the aqueous equilibrium [Ru(C6H5N3)(H2O)5]³⁺ ⇌ [Ru(C6H5N3)(OH)(H2O)4]²⁺ + H⁺ (ligand, in any protonation state: benzotriazole) was studied in ωB97M-V/C-PCM//B3LYP-D4 with no outer waters and a literature proton hydration energy (remark: the same calculation in ωB97M-V/SMD missed its lab check), where its pKa (25 °C) equals -14.6.
strontium-doped tetragonal Hf0.5Zr0.5O2 (space group P42/nmc) with Sr on 3.12% of its cation sites and compensating vacancies on 1.56% of its O sites (clamped to the polar phase's (001) plane at -2% biaxial strain, in its own lowest orientation, one quasi-random Zr16Hf15SrO63 cell) was studied in r2SCAN+rVV10 (remark: not checked against measurements), where its average high-frequency dielectric constant ε_∞ equals 4.88.
Within r²SCAN, P on Hf's site in monoclinic HfO2 [P21/c] (net spin 1 μB at charge 0 and 0 μB at charge -1) (remark: one charge is never the lowest (negative U); such values missed their lab check) is found to have an emission bandwidth at 0 K for electron capture by a center of charge 0 of 0.61 eV.
a freestanding Hf0.5Zr0.5O2 membrane with (100) faces and 8 cation layers, derived from the tetragonal P42/nmc polymorph (indexed on a 3.6 × 3.6 × 5.2 Å cell, Hf and Zr in alternate planes, with 1 H2O taken up on each face per 37 Å² cell) was studied in r2SCAN+rVV10 (remark: not checked against measurements; it may have no barrier to the lower form; sensitive to the arrangement of H; only metastable), where its eff. coordination no., cation layer 7 from the higher-vacuum-level side equals 7.0 and its eff. coordination no., cation layer 8 from the higher-vacuum-level side equals 5.9.
Within DD-r2SCAN, a vacancy of Zr in monoclinic ZrO2 [P21/c] (net spin 1 μB at charge -3 and 0 μB at charge -4) (remark: one charge is never the lowest (negative U); such values missed their lab check) is found to have a relaxation energy in charge state -3, from the equilibrium geometry of charge state -4 of 1.43 eV, a Huang–Rhys factor in charge state -3, starting from the geometry of charge state -4 of 35, a ħΩ (charge -3, -3/-4 configuration coordinate) of 37 meV, a relaxation energy in charge state -4, from the equilibrium geometry of charge state -3 of 1.71 eV, a Huang–Rhys factor in charge state -4, starting from the geometry of charge state -3 of 40 and a ħΩ (charge -4, -3/-4 configuration coordinate) of 39 meV.
The solute element In at the (111)-oriented free surface of cubic copper (Cu) [Fm-3m, #225] (unreconstructed, with the B step (close-packed, with a triangular microfacet), on the vicinal (332) surface with terraces 11.7 Å wide, one In per 7.6 Å of step, relative to In in place of a top-layer Cu atom in the terrace's middle) was studied in r2SCAN+rVV10 on rescaled PBEsol geometries (remark: not checked against measurements; sensitive to the k-mesh), where its site energy of the solute embedded in the step edge in place of one copper atom equals -0.18 eV, its site energy of the solute embedded in the lower terrace in place of a top-layer copper atom at the step foot equals 0.79 eV, its relative energy of the step-bound adatom configuration (additional Cu atom taken at the bulk energy per atom) equals 0.08 eV and its E_site (solute adatom on the terrace, μ_Cu = E_bulk per atom) equals 0.59 eV.
A Zn atom (bonded to 4 O; 3.59 Å from the defect) at an O vacancy holding two H (charge +2; as one H on metal and a hydroxyl; the missing O was bonded to 2 In and 2 Zn; nearest metals In at 2.0 Å, Zn at 2.5 Å, In at 2.8 Å, Zn at 3.1 Å and Zn at 3.5 Å) in amorphous InGaZnO_x (In/Ga/Zn molar ratio 1/1/2) was studied in HSE06 on r2SCAN geometries (remark: such values missed their lab check; a learned potential made the glass), where its ⁶⁷Zn C_Q equals 21.2 MHz.
the reaction [Cu(C2O4)(H2O)4] + C2O4²⁻ ⇌ [Cu(C2O4)2(H2O)]²⁻ + 3 H2O in aqueous solution (ligand, in any protonation state: oxalate) was studied in r2SCAN-D4/SMD//B3LYP-D4 with 12 explicit outer waters (remark: the same calculation in ωB97M-V/SMD missed its lab check; the method's mean absolute error on like measurements is 1.9 log units), where its binding constant expressed as log10 K at 25 °C equals 4.9.
Within GGA-PBEsol, Pd diffusing along the Σ7 (321) grain boundary with symmetric tilt about [-111] in face-centred cubic Au (remark: the same calculation in r2SCAN missed its lab check) is found to have an E_a along [-111], with any defect formation energy included of 1.06 eV.
Within r²SCAN, interstitial O at the Σ5 (210)[001] symmetric tilt grain boundary in fluorite NiSi2 (most stable interstitial site, one solute atom per 1.30 nm²) (remark: not checked against measurements) is found to have a segregation energy, E_seg, with the solute at an interstitial site in bulk NiSi2 as reference (negative for attraction) of -2.06 eV.
An ordered monolayer of the phosphonic acid C6H7O3P (R-PO(OH)2 → RPO3H* + H*, R = phenyl, H* on a surface anion) on clean α-Al2O3(0001) surface (2.56 molecules per nm², 1 per cell) was studied in BEEF-vdW on rev-vdW-DF2 geometries (remark: not checked against measurements; protons moved, so the layer isn't quite the equation's product; includes a rearrangement of the surface), where its grafting energy per molecule from the vapour onto the ungrafted surface (favourable when negative) equals -4.26 eV.
Within r2SCAN+rVV10, tetragonal (P42/nmc) ZrO2 doped with Si on 3.12% of the cation sites, plus uncompensated vacancies on 3.12% of the O sites (stress-free, one quasi-random Zr31SiO62 cell) (remark: this method missed its lab check) is found to have an energy relative to the polar orthorhombic Pca2_1 phase of -12.0 meV per formula unit.
A zinc atom occupying an yttrium lattice site (Zn_Y) in cubic yttrium oxide [Ia-3, #206] (charge -1, on the Y site with 6 O at 2.28 Å) was studied in r²SCAN (remark: such values missed their lab check), where its initial-state O 1s core-level shift (CLS) in binding energy vs. pristine bulk, mean over 3 atoms 2.2 Å from the defect centre equals -0.48 eV and its initial-state O 1s core-level shift (CLS) in binding energy vs. pristine bulk, mean over 3 atoms 2.3 Å from the defect centre equals -0.51 eV.
A platinum atom occupying a silicon lattice site (Pt_Si) in 3C-silicon carbide [F-43m, #216] (charge +2, no free-carrier scattering, 1e20 defects/cm³) was studied in PBEsol (partly with r2SCAN force constants) + T-matrix and Boltzmann transport (remark: the same calculation in r2SCAN missed its lab check on dopants that give free carriers; from a small supercell, whose images affect the defect strongly), where its average phonon-defect scattering rate at 2 THz due to the mass difference only equals 4.6 ns⁻¹, its average phonon-defect scattering rate at 3 THz due to the mass difference only equals 73 ns⁻¹, its average phonon-defect scattering rate at 4 THz due to the mass difference only equals 800 ns⁻¹, its average phonon-defect scattering rate at 6 THz due to the mass difference only equals 110 ns⁻¹, its average phonon-defect scattering rate at 8 THz due to the mass difference only equals 64 ns⁻¹ and its average phonon-defect scattering rate at 12 THz due to the mass difference only equals 69 ns⁻¹.
aqueous [Ru(C5H7O2)(H2O)4]⁺ (octahedral, singlet, ligand bound by 2 carbonyl O; ligand, in any protonation state: acetylacetonate) was studied in ωB97M-V/SMD//B3LYP-D4 with no outer waters (remark: a structure keeps a stray imaginary mode), where its Ru IAO atomic charge equals 0.90 e, its intrinsic atomic orbital charge on the acetylacetonate ligand equals -0.53 e, its average IAO charge per water ligand equals 0.16 e and its most positive IAO partial charge among the hydrogen atoms equals 0.433 e.
Within CCSD(T)//ωB97X-D3(BJ), the gas-phase dissociation SiH3CH2SiH2Me → SiH3CH2SiH2 + CH3 (parent molecule: 1,3-disilabutane) (remark: not checked against measurements) is found to have a BDE at 0 K of 3.78 eV.
The jump of one solute Cu atom into a neighboring Mo vacancy in Mo [Im-3m] (2.73 Å jump with fractional vector 0.5, 0.5, 0.5) was studied in LAK + a wind-force scattering model (remark: the same calculation in r2SCAN missed its lab check; its sign is often wrong in transition metals), where its electron-wind parameter K = ρZ_wind for I ∥ jump vector, counted negative when the wind drives the atom along the electron flow equals -56 μΩ·cm.
LaAuAl [Pnma] (r2SCAN structure, axes b < c < a) was studied in r2SCAN + Boltzmann transport with a constant mean free path (remark: this method missed its lab check; the bands' parts of the mean Hall coefficient nearly cancel, so unequal scattering could change even its sign), where its Hall carrier concentration n_H at 295 K (from the magnitude of the mean R_H) equals 6.94 ×10²² cm⁻³ and its μ_H(295 K) per nm of mean free path equals 0.495 cm²/Vs.
the gas-phase reaction RuCl4 → RuCl3 + Cl was studied in a collision-limit estimate on PBE0-D3(BJ) with Lindemann falloff (remark: not checked against measurements; a ground state's spin is unsure; the products need a change of spin), where its decadic logarithm of the maximum rate coefficient in s⁻¹ at 300 °C in 100 Pa of N2 equals -6.5.
tetragonal Al3Ru2 [I4/mmm, #139] was studied in PBEsol + Boltzmann transport (remark: the same calculation in r2SCAN missed its lab check), where its electrical resistivity due to phonon scattering at 673 K, current along a equals 16.8 μΩ·cm, its electron-phonon resistivity at 673 K along [001] equals 55.7 μΩ·cm and its average electrical resistivity over crystal directions at 673 K, phonon scattering only equals 21.9 μΩ·cm.
Within DD-PBE0 on r2SCAN+rVV10 geometries, SrTiO3 (perovskite, 8 f.u.) with 1 Al-for-Ti and 1 Ta-for-Ti substitutions (lowest arrangement found, stress-free, space group Pm) (remark: not checked against measurements) is found to have a theoretical band gap E_g of 3.48 eV.
Within RPBE//r2SCAN+rVV10, the etch step *NbCl4 + *Cl → NbCl5(g) (the Nb is an adatom, and takes Cl from the terrace) on Nb(110) whose terrace holds 4.9 Cl atoms per nm² (1.23 nm² cell) (remark: not checked against measurements) is found to have a reaction energy including product desorption of 2.88 eV.
A cobalt atom occupying a carbon lattice site (Co_C) in trigonal tantalum hemicarbide (Ta2C) [P-3m1, #164] was studied in PBEsol on r2SCAN geometries (remark: not checked against measurements), where its defect formation energy of dissolved Co, carbon chemical potential from diamond, Co from its bulk equals 5.70 eV.
Within harmonic transition-state theory on rev-vdW-DF2, the reaction cyclo[C(CH2CH3)(SiCl)CHCHCHCH]* → (EtCp)* + SiCl* on Ni-terminated δ-Ni2Si(100) (axes b < a < c) (remark: this method missed its lab check on barriers; a lower path, on which other bonds change too, may exist) is found to have a base-10 logarithm of the forward reaction rate constant in s⁻¹ at 200 °C of 4.5, a base-10 logarithm of the forward reaction rate constant in s⁻¹ at 300 °C of 6.1, a base-10 logarithm of the forward reaction rate constant in s⁻¹ at 400 °C of 7.1 and a log10 of the site-normalized backward rate constant in s⁻¹ at unit coverages, 300 °C of 2.6.
Within r2SCAN+rVV10, wurtzite AlN with Mg on 16.7% of the cation sites and Ta on 8.33% of the cation sites (stress-free, one quasi-random Al36Mg8Ta4N48 cell, single domain) (remark: not checked against measurements) is found to have an e33 piezoelectric coefficient of 1.81 C m⁻², an e31 piezoelectric coefficient of -0.57 C m⁻², an e15 piezoelectric coefficient of -0.28 C m⁻² and a thin-film piezoelectric stress constant e31,f (clamped) of -1.29 C m⁻².
TiO2:Si (rutile, 1 Si_Ti in 8 f.u.) ((110) film clamped to the lattice of MoO2, space group Cm, the ideal rutile cell's axes a ≤ b) was studied in GGA-PBEsol (remark: not checked against measurements; for one orientation of the dopants; the cell is polar, so this may be a frozen ferroelectric's response; undoped rutile TiO2 comes out much too soft; includes local shifts around the defects), where its ionic polarization calculated from formal charges equals 2.5 μC/cm².
gaseous RuMeCl3⁺ (doublet, cation of: trichloro(methyl)ruthenium) was studied in ωB97X-D3(BJ), where its d(Ru–C) equals 1.998 Å, its shortest distance from the central ruthenium atom to a ligand chlorine atom equals 2.103 Å, its maximum Ru–Cl distance (central atom to ligand) equals 2.120 Å, its angle subtended at Ru by C and Cl equals 103 °, its smallest Cl–Ru–Cl valence angle equals 110 ° and its max. bond angle Cl-Ru-Cl equals 118 °.
Within ωB97M-V//ωB97X-D3(BJ), formation of the SnH2⁻ product ion from gas-phase SnH2(SiH3)⁻ by SiH3 loss (remark: not checked against measurements) is found to have a D(0 K) of 2.76 eV.
gaseous OsH2 (name: osmium dihydride) was studied in ωB97M-V without VV10//ωB97X-D3(BJ), where its molecular dipole moment equals 1.92 D.
Within PBE0-D3(BJ)//ωB97X-D3(BJ), gaseous CoF(CO)3 (name: tricarbonylfluorocobalt) (remark: not checked against measurements) is found to have a vertical electron detachment energy of the anion of 2.19 eV.
the Zr + Sn system (two neutral atoms in free space) (lowest electronic state found, classical scattering by the repulsive part of the potential, by centre-of-mass energy) was studied in scalar-relativistic Hartree-Fock (remark: not checked against measurements), where its MTCS at 100 eV equals 5.49 Å², its MTCS at 300 eV equals 3.36 Å², its MTCS at 1000 eV equals 1.86 Å² and its MTCS at 3000 eV equals 0.997 Å².
A Zn atom (bonded to 4 O; 3.84 Å from the defect) at an O vacancy holding one H (charge -1; as H on metal; the missing O was bonded to 4 Zn; nearest metals Zn at 1.3 Å, Zn at 1.7 Å, Zn at 1.7 Å, Zn at 2.8 Å and In at 3.3 Å) in a-In-Zn-O (cation ratio In:Zn = 1:3) was studied in HSE06 on r2SCAN geometries (remark: such values missed their lab check; a learned potential made the glass; it may ionize in a larger cell; metals trap two of the electrons, and in HSE06 such forms are almost never as stable as charge +1; includes a lasting rearrangement of the glass), where its ⁶⁷Zn C_Q equals -25.0 MHz.